Computed values

At the DFT-HSE06 level, an O vacancy with added Cl near the interface of orthorhombic HfO2(100) on amorphous SiO2 (within orthorhombic-phase HfO2 at a distance of 0.3 Å from interface 1) (remark: one site in one model; the passivant doesn't stay bonded at the defect; includes a wider rearrangement of the stack; its depth differs with its charge; this method missed its lab check) shows an E(+3/+1) − Ev, orthorhombic HfO2 of 1.54 eV.